Simulation summary

[vdW-DF-cx] CaLaPd4Ga2, (11-20) film, about 9 Å thick: DOS near EF (about ±0.2 eV) = 0.558 states/eV per atom
[DFT-r2SCAN] ScAuCuGa(110) (F-43m), 8.9 Å film: DOS near EF (about ±0.2 eV) = 0.419 states/eV per atom
[DFT-r2SCAN] Pt3Ni(110) (Pmmm), 8.8 Å film: DOS near EF (about ±0.2 eV) = 0.972 states/eV per atom, spin polarization P close to the Fermi level = -30.82 %, largest local magnetic moment (spin contribution) = 1.160 Bohr magnetons
[DFT-r2SCAN] WSnS2Te2 (Cm), 2D slab, 1 layer: DOS near EF (about ±0.2 eV) = 0.368 states/eV per atom
[DFT-HSE06] CoAg2Al2(11-20) (R3m), 5.6 Å film: DOS near EF (about ±0.2 eV) = 0.203 states/eV per atom, spin polarization P close to the Fermi level = 14.85 %, largest local magnetic moment (spin contribution) = 1.988 Bohr magnetons
[DFT-r2SCAN] Ti5MoMn6 (Immm), (001) surface, 6.2 Å film (remark: doubtful): DOS near EF (about ±0.2 eV) = 0.890 states/eV per atom, spin polarization P close to the Fermi level = -34.64 %, largest local magnetic moment (spin contribution) = 3.079 Bohr magnetons
[DFT-HSE06] AgCu(110) (P4/mmm), 4.1 Å film (remark: doubtful): DOS near EF (about ±0.2 eV) = 0.207 states/eV per atom
[DFT-r2SCAN] ZrNb2Mo2, (001) film, about 9 Å thick (on the ordered crystal's own axes): DOS near EF (about ±0.2 eV) = 1.095 states/eV per atom
[BLYP] RhCo (I41/amd): DOS near EF (about ±0.2 eV) = 1.639 states/eV per atom, average Fermi velocity = 2.825 10⁵ m/s, spin polarization P close to the Fermi level = -4.85 %, largest local magnetic moment (spin contribution) = 1.404 Bohr magnetons
[r2SCAN+SOC] Zr5TiC6(100) (C2/m), 6.9 Å film: DOS near EF (about ±0.2 eV) = 0.152 states/eV per atom
[rVV10] CuBi (Pmma), 2D slab, 2 layers (remark: doubtful): DOS near EF (about ±0.2 eV) = 0.292 states/eV per atom
[DFT-r2SCAN] Sr3MgIn2 (P4/mmm) (remark: doubtful): DOS near EF (about ±0.2 eV) = 0.668 states/eV per atom
[DFT-HSE06] W4Mo3 (R3m), (11-20) surface, 6.7 Å film: DOS near EF (about ±0.2 eV) = 0.643 states/eV per atom
[r2SCAN+SOC] Rh3Pt (P63/mmc), (0001) surface, 6.6 Å film: DOS near EF (about ±0.2 eV) = 1.814 states/eV per atom
[DFT-r2SCAN] Nb8Co(100) (I4/mmm), 9.6 Å film: DOS near EF (about ±0.2 eV) = 0.989 states/eV per atom, spin polarization P close to the Fermi level = 3.37 %, largest local magnetic moment (spin contribution) = 1.664 Bohr magnetons
[DFT-PBEsol] Sn2AsTe(11-20) (R3m), 4.1 Å film: DOS near EF (about ±0.2 eV) = 0.295 states/eV per atom
[DFT-HSE06] Fe2CoPt(100) (I-4m2), 3.6 Å film: DOS near EF (about ±0.2 eV) = 0.342 states/eV per atom, spin polarization P close to the Fermi level = -38.35 %, largest local magnetic moment (spin contribution) = 3.328 Bohr magnetons
[HISS] Hf2WTiO8(010) (Cmm2), 10.1 Å film (remark: doubtful: the run may have ended in a false, metastable or unconverged electronic or spin state): DOS near EF (about ±0.2 eV) = 0.125 states/eV per atom, spin polarization P close to the Fermi level = 100 %, largest local magnetic moment (spin contribution) = 0.749 Bohr magnetons
[HISS] Rh4PtAl5 (P4/mmm): DOS near EF (about ±0.2 eV) = 0.192 states/eV per atom
[WC] Ti8Si(100) (I4/mmm), 17.2 Å film: DOS near EF (about ±0.2 eV) = 1.276 states/eV per atom
[r2SCAN+rVV10] TiRh2Al(100) (I4/mmm), 8.2 Å film: DOS near EF (about ±0.2 eV) = 0.666 states/eV per atom
[DFT-r2SCAN] Nb4AuAlC2 (P-6m2), (11-20) surface, 7.8 Å film: DOS near EF (about ±0.2 eV) = 0.545 states/eV per atom
[DFT-PBEsol] BaNiSn2(11-20) (R-3m), 6.5 Å film: DOS near EF (about ±0.2 eV) = 0.720 states/eV per atom
[r2SCAN-L] BaAg2GaGe(100) (P4/nmm), 9.1 Å film: DOS near EF (about ±0.2 eV) = 0.644 states/eV per atom